compound & space group & system & method & remark & result \\
\hline
aqueous cleavage of the Ge-Si bond of GeH-Si at a corner of a ten-atom cage cut from silicon and capped with H, as on a (111) face, with Si elsewhere (a cluster model of SiGe) by F⁻ & - & extra explicit H2O: 3, etchant: 1 mol/L, pathway: direct, no adduct & LC-ωPBE-D3(BJ)/SMD//B3LYP-D4 & this method missed its lab check; ωB97M-V's barriers for Ge and SiGe are far above those from measured etch rates & Gibbs energy barrier at 25 °C (largest rise from the reactants or any minimum reached first) 189.9 kJ/mol; log10 of the Eyring rate per bond in s⁻¹ (25 °C, 1 mol/L of etchant) -20.5 \\
N dangling bond bonded to three Ga, close to the interface of SiO₂ on polar GaN faces & - & 1.1 Å from the SiO₂/N-face GaN(0001̄) interface (interface 2), on the GaN side & TASK & one site in one model; shallow levels aren't counted & stable charge with the Fermi level at the VBM of GaN 0.00 e; stable charge with the Fermi level at the CBM of GaN -1 e \\
a-InGaZnO₄ (cooled at 3 K/ps) with interstitial O & - & at a site where it rests at charge 0 as a peroxide ion, with O bonded to Ga at 2.06 Å, In at 2.37 Å, In at 2.44 Å, and O bonded to Ga at 1.86 Å, In at 2.44 Å & HSE06 hybrid DFT & a learned potential made the glass; not checked against measurements, and a related check on crystals missed; a single hole may be bound too weakly; one site in one model; includes a lasting rearrangement of the glass & transition level below conduction band (0/-1) 0.42 eV; transition level above valence band (0/-1) 2.16 eV \\
vapor-phase conversion of TaF₅ and SiCl₄ into TaClF₄ and SiCl₃F by exchange of ligands & - & - & CCSD(T)//ωB97X-D3(BJ) & not checked against measurements & reaction enthalpy at 298 K -23.8 kJ/mol \\
formation of surface-bound EtCp and one O adatom from the adsorbed ring species cyclo[C(CH₂CH₃)(O)CHCHCHCH] on Ni(111) & - & - & RPBE//rev-vdW-DF2 & not checked against measurements & reaction energy (each species adsorbed separately) -0.96 eV \\
Hacac* on Mo(111) & - & Hacac: acetylacetone (enol) & rev-vdW-DF2 & - & zero-point energy change on adsorption -0.07 eV; net Bader charge on the adsorbate -1.33 e; work function change on adsorption (one adsorbate per 1.2 nm²) -0.32 eV; highest harmonic wavenumber of the adsorbate 3003 cm-1 \\
CH₂F₂/Rh(111) & - & - & rev-vdW-DF2 & - & zero-point energy change on adsorption 0.01 eV; net Bader charge on the adsorbate -0.04 e; work function change on adsorption (one adsorbate per 1.01 nm²) -0.42 eV; highest harmonic wavenumber of the adsorbate 3012 cm-1 \\
alpha-quartz SiO2 & P3221 & vacancy of Si, net spin 1 μB at charge -3 and 0 μB at charge -4, in a metastable form at charge -3 & DD-r2SCAN & an unsure charge correction; such values missed their lab check & vertical emission energy if radiative (electron capture at charge -3) 2.09 eV; vertical photoionization energy (electron release from charge -4) 4.87 eV; vertical emission energy if radiative (hole capture at charge -4) 5.71 eV; vertical photoionization energy (hole release from charge -3) 8.49 eV \\
a Si dangling bond (backed by one Ge, one O and one Si) with added NH2 near the interface of HfO2/SiO2 on Si0.75Ge0.25(001) strained to Si & - & 0.6 Å into the Si0.75Ge0.25 from interface 1, the upper (001) face of Si0.75Ge0.25 against SiO2 & HSE06 hybrid DFT & one site in one model; the site was built around H, so may be tight; a lower structure may be missing; not checked against measurements & binding energy (positive if bound) relative to a free NH2 radical (charge 0 before and after) 3.86 eV; binding energy (positive if bound) relative to a free NH2 radical (Fermi level at the VBM of Si0.75Ge0.25) 3.59 eV; binding energy (positive if bound) relative to a free NH2 radical (Fermi level at mid-gap of Si0.75Ge0.25) 3.86 eV; binding energy (positive if bound) relative to a free NH2 radical (Fermi level at the CBM of Si0.75Ge0.25) 3.86 eV \\
wurtzite-type AlN containing O at 6.25% of anion sites and charge-balancing cation vacancies at 2.08% of cation sites & - & (0001) film at -2% biaxial strain, Al47N45O3 cell, single domain & r2SCAN+rVV10 & this method missed its lab check & piezoelectric constant d33,f of a clamped film (along its normal) 2.70 pm/V \\
amorphous In-Ga-Zn-O (In:Ga:Zn = 3:1:2) & - & Zn atom (bonded to 4 O at 1.90 to 2.02 Å), melt-quench model no. 2, without defects & r2SCAN meta-GGA & such values missed their lab check; a learned potential made the glass; the sign means little, as η is near 1 & quadrupole coupling C_Q of ⁶⁷Zn -14.7 MHz; field-gradient asymmetry η 0.96 \\
gaseous Hf(SMe)4 & - & - & PBE0-D3(BJ) & - & dipole moment 0.05 D; HOMO energy -6.95 eV; calculated HOMO-LUMO gap 5.17 eV; zero-point energy 406.5 kJ/mol; standard entropy at 298 K 573 J/(mol K); harmonic wavenumber of the strongest infrared band 375 cm-1 \\
NiBe & Pm-3m & r2SCAN structure & r2SCAN + Boltzmann transport with a constant relaxation time & this method missed its lab check on Hall coefficients for a constant mean free path; the lattice has imaginary phonons at 295 K in one or more functionals; the mean Hall coefficient's sign depends on the scattering that is assumed & ordinary weak-field Hall coefficient at 295 K (negative if electron-like) 0.689 ×10⁻¹⁰ m³/C \\
argon–tin neutral-atom pair in isolation & - & lowest electronic state identified & scalar-relativistic r2SCAN & - & highest occupied orbital energy (0.25 Å apart) -3.41 eV; highest occupied orbital energy (0.3 Å apart) -3.15 eV; highest occupied orbital energy (0.35 Å apart) -5.00 eV; highest occupied orbital energy (0.4 Å apart) -1.69 eV; highest occupied orbital energy (0.45 Å apart) -2.10 eV; highest occupied orbital energy (0.5 Å apart) -3.17 eV \\
gas-phase reaction Cu(acac)2 → Cu(acac)(CH3) + CH3C(O)CHCO & - & acac: acetylacetonate & r2SCAN+rVV10//PBE0-D3(BJ) & not checked against measurements & reaction enthalpy at 298 K 262.2 kJ/mol \\
180° DW on (010) in o-Hf₀.₅Zr₀.₅O₂ (Pca21) & - & with the tetragonal pattern reversed and the polar layers in register, which is locally Pbca, cations ordered in planes that alternate along c, at +2% biaxial strain across the polar axis & r2SCAN+rVV10 & not checked against measurements & wall energy 17.3 mJ/m²; barrier for the whole wall to move one step (with oxygen crossing the cation plane) 232.6 mJ/m²; field that removes the barrier for the whole wall to move at 0 K (with oxygen crossing the cation plane) 13 MV/cm; change in polarization across the wall (with oxygen crossing the cation plane) 140.5 μC/cm²; expansion across the wall -4 pm \\
NH3 adsorbed on bare In0.5Ga0.5As(110) & - & coverage 0.69 per nm², intact & ωB97M-V//r2SCAN+rVV10 & the same calculation in r2SCAN+rVV10 missed its lab check; the alloy is an ordered stand-in & adsorption energy (negative if bound) -1.28 eV \\
Au single atom on pristine 2D hexagonal bilayer SiO₂, free-standing & - & at the preferred binding site & r2SCAN+rVV10 & - & distance from the sheet's mid-plane 0.00 Å; Bader charge of Au -0.02 e; Hirshfeld moment of Au 0.64 μB; net spin moment 1 μB; shortest Au-O distance 3.08 Å; shortest Au-Si distance 3.44 Å \\
H₂O_ads → OH_ads + H_ads on aluminum-terminated Al₃Ti(110) & - & - & rev-vdW-DF2 & not checked against measurements & reaction energy (each species adsorbed separately) -0.92 eV \\
HfNi4P2 & P42/mnm & r2SCAN structure & PBEsol + Boltzmann transport with a constant relaxation time & the same calculation in r2SCAN missed its lab check on Hall coefficients for a constant mean free path & ordinary weak-field Hall coefficient at 295 K (negative if electron-like) (field along a) 1.15 ×10⁻¹⁰ m³/C; ordinary weak-field Hall coefficient at 295 K (negative if electron-like) (field along c) 2.59 ×10⁻¹⁰ m³/C; ordinary weak-field Hall coefficient at 295 K (negative if electron-like) (averaged over directions) 1.63 ×10⁻¹⁰ m³/C \\
bare NiAl(110) & - & Si atom (bonded to 4 I) of intact adsorbed SiI4, coverage 1.08 per nm² & r2SCAN ΔSCF on r2SCAN+rVV10 geometries & not checked against measurements; at best metastable, as a reacted form is lower & initial-state part of the Si 2p3/2 shift (relative to Si bonded to 4 I in gaseous SiI4, after adding the adsorbate-free surface's work function) 0.16 eV \\
clean (111) facet of Pt & - & reaction Mo(NtBu)2(NMe2)2 → Mo(NtBu)2(NMe2)* + NMe2* (Mo(NtBu)2(NMe2)2 = bis(tert-butylimido)bis(dimethylamido)molybdenum), in-plane cell area 1.07 nm², pressure of the gas 10 Pa & transition-state theory on r2SCAN+rVV10 & this method missed its lab check on sticking probabilities; its electronic state is in doubt; the product can fall back, so it assumes a further step that takes 1 s; the saddle may be that of another motion & log10 of the net rate per site in s⁻¹, ignoring competing reactions (150 °C) 3.3; log10 of the net rate per site in s⁻¹, ignoring competing reactions (250 °C) 2.8; log10 of the net rate per site in s⁻¹, ignoring competing reactions (350 °C) 2.5; log10 of the net rate per site in s⁻¹, ignoring competing reactions (450 °C) 2.2 \\
hydroxyl-covered (0001) face of alpha-Al₂O₃ with 15.3 bridged OH groups/nm² & - & band of the bend of OH bonded to two Al (the 3rd highest in wavenumber of 3 such; one mode per cell) at the reacting site before the step O-H* + Hf(MeCp)2Me(OMe) → O-Hf(MeCp)2(OMe)* + CH4, cell covering 1.4 square nanometres & rev-vdW-DF2 & not checked against measurements; less sure, as it couples to atoms that were held & infrared intensity (per cell, field normal to the surface) 2.4 km/mol \\
hydroxylated monoclinic ZrO₂(1̄11) surface (4.5 bridging OH/nm²) & - & surface O atom (bonded to 3 Zr, and to Mo of the adsorbate; 0.8 Å below the adsorbate-free surface's top heavy atom) beside intact adsorbed MoO2Cl2, θ = 0.75 nm⁻² & r2SCAN+rVV10 & a bond of the surface opens & shortest bond length O-Zr 2.24 Å; longest bond length O-Zr 2.49 Å; bond length O-Mo (to the adsorbate) 2.00 Å \\
gas-phase EI fragmentation GeF(NH₂) + e⁻ → [Ge(NH₂)]⁺ + F + 2e⁻ & - & - & PBE0-D3(BJ)//ωB97X-D3(BJ) & not checked against measurements & thermochemical threshold energy at 0 K 12.26 eV \\
wurtzite GaN & - & Co_Ga, minimum-energy configuration at every charge state & r2SCAN meta-GGA & not checked against measurements & lowest principal value of the elastic dipole (positive if it expands the crystal) (charge -1, Fermi level at the valence band top) 0.7 eV; middle principal value of the elastic dipole (positive if it expands the crystal) (charge -1, Fermi level at the valence band top) 0.7 eV; highest principal value of the elastic dipole (positive if it expands the crystal) (charge -1, Fermi level at the valence band top) 3.7 eV \\
CoCp2 adsorbed on bare Co(0001) & - & not dissociated, surface concentration 1.19E14 cm-2 & rev-vdW-DF2 & the same calculation in r2SCAN+rVV10 missed its lab check; partly dissociated, with a bond stretched by over 18%; at best metastable, as a reacted form is lower in r2SCAN+rVV10 & adsorption energy (negative if bound) -1.70 eV \\
nitrided SiO₂ on Si(110) & - & Si dangling bond (backed by three Si, a centre of the Pb family) near the interface, depth in Si = 1.0 Å, relative to interface 2 & r2SCAN meta-GGA & one site in one model; the same calculation in HSE06 failed its lab check & effective correlation energy U (charge 0) 0.79 eV \\
H₃PO₄-mediated V–O bond scission in the V₂O₅ model cluster VO(OH)₂-OVO(OH)₂ in water & - & 3 additional explicit waters, etchant concentration 1 mol/L, via initial coordination of the entering group to the metal & B3LYP-D4/C-PCM & this method missed its lab check; the metal has fewer neighbors than in many solids, so may react far more easily than its film; the metal may hold too few waters; ωB97M-V's barriers on metals are below measured ones; forms with a further bridge, which can be much lower, were left out & Gibbs energy rise at 25 °C (between the two points that set ωB97M-V's barrier) 35.7 kJ/mol \\
hydrogen-containing amorphous carbon (36 at.% H, cell formula C₉₆H₅₄) & - & one CO2 molecule, passing through the 24-membered carbon ring at one cell's bottleneck, centered 2.03 Å from the nearest atom of the glass before gas insertion, closest approach O to H 1.91 Å & rev-vdW-DF2 on r2SCAN+rVV10 geometries & not checked against measurements; the glass is a bond-switching model; for the intact gas, which may also react with the glass & barrier to permeation (highest point of the easiest path through the glass, relative to the free gas) 1.06 eV; barrier to diffusion (highest point of the easiest path through the glass, relative to the lowest site) 1.47 eV \\
(Ga, F) co-substituted perovskite CaTiO₃ (1 Ga on Ti sites and 1 F on O sites per 8 formula units) & - & lowest-energy config. found, stress = 0, SG P1, pseudocubic a ≤ b ≤ c, single domain, 0 K, const. strain & DFT-LDA & the same calculation in r2SCAN+rVV10 missed its lab check; functionals disagree on how polar it is; the cell is polar, so this may be a frozen ferroelectric's response; r2SCAN+rVV10 overestimates undoped CaTiO3's permittivity & mean static permittivity 135; static permittivity along a 85.5; static permittivity along b 118; static permittivity along c 201 \\
free-standing SnO₂ in the rutile structure (P42/mnm, (101) slab, thickness = 6 cation layers) & - & NH-for-O exchange at a coverage of 1 per 27 Å² on each surface & LDA on r2SCAN+rVV10 geometries & not checked against measurements; sensitive to the arrangement of H & magnitude of the difference between its faces' vacuum levels 0.01 eV \\